crystal & space group & system & method & remark & result \\
\hline
ZnS & P63mc & slip by 1/3[1-100] on (0001), in the glide set & LDA on r2SCAN geometries & not checked against measurements & γ$_{usf}$ with in-plane atomic positions held fixed and relaxation along the plane normal 876 mJ/m²; generalized stacking fault energy (GSFE) at the end of the slip path, relaxed only normal to the fault plane -18.4 mJ/m² \\
amorphous WO3 with 4.1 OH per nm² (a model of tungsten's native oxide) & - & reaction O-H* + Hf(NMe2)4 → O-Hf(NMe2)3* + HNMe2 (Hf(NMe2)4 = tetrakis(dimethylamido)hafnium) at a full inhibitor layer of (dimethylamino)trimethylsilane (bound by SiMe3(NMe2) + H* → SiC3H9* + C2H7N; 2.7 per nm²), less one molecule per cell,, 1.46 nm² cell, gas at 10 Pa & transition-state theory on optB88-vdW//r2SCAN+rVV10 & not checked against measurements; from a constrained structure, not a true saddle; may be too low, as electrons probably enter the slab's coarsely sampled conduction band; one patch of a glass that a learned potential made; the top may be a constrained point on the way into the layer; with estimated vibrations & log10(r$_{net}$ / s⁻¹) per site at 150 °C, competing reactions neglected -12.1; log10(r$_{net}$ / s⁻¹) per site at 250 °C, competing reactions neglected -10.9; log10(r$_{net}$ / s⁻¹) per site at 350 °C, competing reactions neglected -10.0 \\
Zn-doped tetragonal (P42/nmc) Hf$_{0.5}$Zr$_{0.5}$O$_{2}$ with Zn on 3.12% of cation sites and compensating vacancies on 1.56% of O sites & - & coherent with the (001) plane of the polar phase at -2% biaxial strain, in its own most stable orientation, one SQS supercell (Zr$_{16}$Hf$_{15}$ZnO$_{63}$) & r2SCAN+rVV10 & - & density 8.191 g/cm^3; effective polar phonon wavenumber 197 1/cm \\
fcc Ag Σ3 (112)[1-10] symmetric tilt grain boundary & - & - & RPBE & the same calculation in r2SCAN missed its lab check; a lower structure may exist; may depend on the cell's size & grain boundary energy per unit area 0.291 J m⁻² \\
amorphous Ga-Zn mixed oxide with a molar Ga-to-Zn ratio of 1:5 & - & Zn atom (bonded to 4 O at 1.90 to 2.04 Å), defect-free, melt-quenched sample 1 & r2SCAN with semicore states & such values missed their lab check; a learned potential made the glass & nuclear quadrupole coupling constant C_Q of ⁶⁷Zn -20.4 MHz \\
adsorbate-free Co(0001) & - & Mo atom (bonded to 5 Cl, and to 4 Co of the surface) of intact adsorbed MoCl5, adsorbed at a surface density of 1.19 × 10¹⁴ per cm² & r2SCAN on r2SCAN+rVV10 geometries & at best metastable, as a reacted form is lower & Q$_{Bader}$ of Mo (ground state) 1.42 e; Mo atomic spin moment (ground state) -2.04 μ_B \\
amorphous In-Zn mixed oxide with a molar In-to-Zn ratio of 1:3 & - & O atom (bonded to 4 Zn; 2.72 Å from the defect) at interstitial H (charge -1; as H on metal; nearest metals Zn at 1.7 Å, Zn at 1.7 Å, Zn at 2.5 Å, Zn at 2.7 Å and Zn at 2.8 Å) & r²SCAN & such values missed their lab check; a learned potential made the glass; usually not the lowest form at this charge & ¹⁷O quadrupole coupling constant (C_Q) -1.41 MHz; quadrupolar asymmetry 0.88 \\
CHC(O)CHC(C)O* + O* → CC(O)CHC(C)O* + OH* on Mo(111) & - & - & optB88-vdW//rev-vdW-DF2 & the same calculation in rev-vdW-DF2 missed its lab check & ΔE‡ from the separately adsorbed reactants 1.22 eV \\
InGaZnO$_{4}$ (amorphous, quench rate = 3 K/ps) & - & O atom (neighbours Ga at 1.83 Å (which has 4 O), Ga at 1.84 Å (4 O), In at 2.25 Å (6 O); 2.84 Å from the defect) at interstitial H (charge -1; as H on metal; nearest metals In at 1.7 Å, Zn at 2.5 Å, Ga at 2.7 Å, Ga at 2.7 Å and Ga at 3.6 Å) & r2SCAN ΔSCF & not checked against measurements; a learned potential made the glass; usually not the lowest form at this charge; includes a lasting rearrangement of the glass; without the cell's charged background, about 0.2 eV higher per unit of positive charge & ΔBE(O 1s) relative to the O mean in the defect-free film -0.63 eV \\
gaseous MnI(CO)3 & - & name: tricarbonyliodomanganese & ωB97X-D3(BJ) & a ground state's spin is unsure & Mn–I distance 2.432 Å; Mn(center)–C(ligand) distance 1.815 Å; bond angle ∠(C–Mn–C) 91 degrees; minimum C-Mn-I angle 123 degrees; θ$_{max}$(C–Mn–I) 126 degrees \\
adsorbate-free Ir(111) & - & C atom (in CH3N; bonded to 3 H and N) of the adsorbed product of the step NMe2* → NMe* + CH3* (earlier: NMe2 is adsorbed alone), adsorbed at a surface density of 0.98 × 10¹⁴ per cm² & r2SCAN ΔSCF on r2SCAN+rVV10 geometries & its lab check passed, but had no case like this; the product may have lower forms & C 1s binding energy (referenced to the Fermi level, calibrated to one measured line) 284.98 eV \\
WSi$_{2}$ & I4/mmm & randomly distributed substitutional Si on W sites, mean over directions with stationary atoms, defect-to-lattice-site ratio 12.2:100, or 37% of the tungsten positions & LDA + Kubo-Greenwood on PBEsol geometries & not checked against measurements; the host has few or slow carriers, so it may be off severalfold; the lattice partly rebuilt itself on relaxing & electrical resistivity in the T → 0 limit 176 micro-ohm cm; residual resistivity per unit defect concentration 14 μΩ cm per % of sites \\
the asymmetric 38° grain boundary (-1 0 -2)/(-3 0 -1) in C54 TiSi2 & - & with a the shortest axis and c the longest & LAK + Landauer transport & the same calculation in r2SCAN missed its lab check on pure metals' clean boundaries; a form of nearly equal energy has another resistance & RA 2.10 fΩ m²; mean electron reflection probability for incidence from the (-1 0 -2) grain 55.1 %; mean electron reflection probability for incidence from the (-3 0 -1) grain 59.1 %; Landauer conductance per unit area 0.2716 ×10¹⁵ S/m² \\
gaseous CoCp(CO)(NCMe) & - & NCMe: acetonitrile & r2SCAN-D4//PBE0-D3(BJ) & a ground state's spin is unsure & singlet–triplet splitting, E$_{T}$ − E$_{S}$ 46.5 kJ mol⁻¹ \\
loss of one F atom from adsorbed AlCl2F to the Al/Ir-terminated IrAl(110) surface, leaving AlCl2* and F* & - & - & harmonic transition-state theory on optB88-vdW//rev-vdW-DF2 & the same calculation in rev-vdW-DF2 missed its lab check on barriers; the saddle is mainly another motion than the bond's breaking & base-10 logarithm of the forward reaction rate constant in s⁻¹ at 200 °C 1.5; base-10 logarithm of the forward reaction rate constant in s⁻¹ at 300 °C 3.5; base-10 logarithm of the forward reaction rate constant in s⁻¹ at 400 °C 5.0; 300 °C reverse rate constant per site at unit coverages, log10(k/s⁻¹) 8.6; log10 of the reactive uptake coefficient per gas-surface collision at T = 300 °C 0.0 \\
the reaction NH3* + O* → NH2* + OH* on N/Ti-terminated TiN(100) & - & - & harmonic transition-state theory on rev-vdW-DF2 & this method missed its lab check on barriers; a lower minimum lies just before the saddle; no saddle was found on the path & base-10 logarithm of the per-site forward rate constant in s⁻¹ at 200 °C and unit coverages 11.9; base-10 logarithm of the per-site forward rate constant in s⁻¹ at 300 °C and unit coverages 12.2; base-10 logarithm of the per-site forward rate constant in s⁻¹ at 400 °C and unit coverages 12.5 \\